First-principles data

Task: estimate the r2SCAN result for Yb3GeO in Pnma.
Answer: field gradient Vzz (Ge) 4.50 ×10²¹ V/m², field gradient's asymmetry (Ge) 0.71, quadrupole coupling size (Ge) 21.3 MHz, highest NQR line (Ge) 3.40 MHz, field gradient Vzz (O) 0.25 ×10²¹ V/m² and field gradient's asymmetry (O) 0.25

Q: What does r2SCAN give for the strontium thulium rhenium oxide Sr$_2$TmReO$_6$ in Fm-3m?
A: The field gradient Vzz (Sr) is 0.00 ×10²¹ V/m², the field gradient Vzz (Tm) is 0.00 ×10²¹ V/m², the field gradient Vzz (Re) is 0.00 ×10²¹ V/m², the field gradient Vzz (O) is 1.37 ×10²¹ V/m², the field gradient's asymmetry (O) is 0.00 and the quadrupole coupling size (O) is 0.849 MHz.

Task: estimate the r2SCAN result for Pb4Ti2Ta2O13 in Imm2.
Answer: field gradient Vzz (Ti) -2.60 ×10²¹ V/m², field gradient's asymmetry (Ti) 0.49, quadrupole coupling size (Ti) 15.6 MHz, highest NQR line (Ti) 3.25 MHz, field gradient Vzz (Ta) 11.2 ×10²¹ V/m² and field gradient's asymmetry (Ta) 0.27

Q: What does r2SCAN give for intermetallic V$_4$Mn$_5$Ru in P4/mmm?
A: The field gradient Vzz (Ru) is -6.45 ×10²¹ V/m², the field gradient's asymmetry (Ru) is 0.00, the quadrupole coupling size (Ru) is 71.8 MHz and the highest NQR line (Ru) is 21.5 MHz.

Q: What does r2SCAN give for the cobalt platinum germanide CoPt$_6$Ge in Fmmm?
A: The field gradient Vzz (Co) is -3.40 ×10²¹ V/m², the field gradient's asymmetry (Co) is 0.94, the quadrupole coupling size (Co) is 34.6 MHz, the highest NQR line (Co) is 6.70 MHz, the field gradient Vzz (Ge) is 3.48 ×10²¹ V/m² and the field gradient's asymmetry (Ge) is 0.91.

Q: What does r2SCAN give for intermetallic Sc$_2$Mn$_3$Fe in Cmcm?
A: The field gradient Vzz (Sc) is -1.11 ×10²¹ V/m², the field gradient's asymmetry (Sc) is 0.56, the quadrupole coupling size (Sc) is 5.93 MHz, the highest NQR line (Sc) is 1.23 MHz, the field gradient Vzz (Fe) is 8.14 ×10²¹ V/m² and the field gradient's asymmetry (Fe) is 0.75.

Task: estimate the r2SCAN result for CaLa3O4Se3 in Amm2.
Answer: field gradient Vzz (Ca) 3.26 ×10²¹ V/m², field gradient's asymmetry (Ca) 0.71, quadrupole coupling size (Ca) 3.22 MHz and highest NQR line (Ca) 0.653 MHz

Task: estimate the r²SCAN+rVV10 result for BaCdSbF in P4/nmm.
Answer: field gradient Vzz (Sb) 3.11 ×10²¹ V/m², field gradient's asymmetry (Sb) 0.00, quadrupole coupling size (Sb) 40.9 MHz, highest NQR line (Sb) 12.3 MHz, field gradient Vzz (F) -0.64 ×10²¹ V/m² and field gradient's asymmetry (F) 0.00

Task: estimate the r²SCAN+U result for Sr2MnSbO6 in I4/m.
Answer: field gradient Vzz (Sr) -3.21 ×10²¹ V/m², field gradient's asymmetry (Sr) 0.00, quadrupole coupling size (Sr) 23.7 MHz, highest NQR line (Sr) 3.94 MHz, field gradient Vzz (Mn) -2.08 ×10²¹ V/m² and field gradient's asymmetry (Mn) 0.00

Q: What does r2SCAN give for intermetallic YZrRh$_2$ in P4/mmm?
A: The field gradient Vzz (Rh) is 2.14 ×10²¹ V/m² and the field gradient's asymmetry (Rh) is 0.25.

Q: What does r2SCAN give for cesium tetrafluorooxovanadate(V) in Pnma?
A: The field gradient Vzz (Cs) is -4.98 ×10²¹ V/m², the field gradient's asymmetry (Cs) is 0.62, the quadrupole coupling size (Cs) is 0.413 MHz, the highest NQR line (Cs) is 0.085 MHz, the field gradient Vzz (V) is 0.66 ×10²¹ V/m² and the field gradient's asymmetry (V) is 0.34.

Q: What does r2SCAN give for LaAuO3 in Pbcm?
A: The field gradient Vzz (La) is -5.15 ×10²¹ V/m², the field gradient's asymmetry (La) is 0.80, the quadrupole coupling size (La) is 25.7 MHz and the highest NQR line (La) is 5.13 MHz.

Task: estimate the r2SCAN result for SrVH$_2$O in I4/mcm.
Answer: field gradient Vzz (H) 1.09 ×10²¹ V/m², field gradient's asymmetry (H) 0.06, quadrupole coupling size (H) 0.075 MHz and highest NQR line (H) 0.057 MHz

Q: What does r²SCAN+rVV10 give for Tl3YBi2Te6 in C2/m?
A: The field gradient Vzz (Y) is 0.69 ×10²¹ V/m², the field gradient's asymmetry (Y) is 0.49, the field gradient Vzz (Bi) is -4.97 ×10²¹ V/m², the field gradient's asymmetry (Bi) is 0.12, the quadrupole coupling size (Bi) is 50.7 MHz and the highest NQR line (Bi) is 8.43 MHz.

Q: What does r²SCAN+U give for the yttrium nickel cobalt oxide Y$_2$NiCoO$_6$ in P2$_1$/c?
A: The field gradient Vzz (Co) is 12.6 ×10²¹ V/m², the field gradient's asymmetry (Co) is 0.67, the quadrupole coupling size (Co) is 128 MHz and the highest NQR line (Co) is 26.1 MHz.

Q: What does r²SCAN+rVV10 give for the silver indium gallium selenide AgIn$_4$GaSe$_8$ in P-42m?
A: The field gradient Vzz (Ag) is -0.90 ×10²¹ V/m², the field gradient's asymmetry (Ag) is 0.00, the field gradient Vzz (In) is -7.48 ×10²¹ V/m², the field gradient's asymmetry (In) is 0.87, the quadrupole coupling size (In) is 140 MHz and the highest NQR line (In) is 21.8 MHz.